Simulation summary

hexagonal 2H-WSe₂ (P63/mmc) with Se sites 1% occupied by S (3.2×10²⁰ dopants/cm³), bulk layered crystal, periodic array of neutral dopants, at the undoped r2SCAN+rVV10 lattice, no spin-orbit coupling by LAK on r2SCAN+rVV10 geometries (remark: not checked against measurements) => conduction valley energy at k = K + 0.25(H − K) relative to the CBM in the undoped host 0.260 eV, variation with doping of Ec − E_CBM for the valley at 0.25 of the way from K to H -0.006 eV, depth of the K valence valley below the VBM, undoped host 0.223 eV, variation with doping of the valence-band valley depth at K below the VB maximum 0.007 eV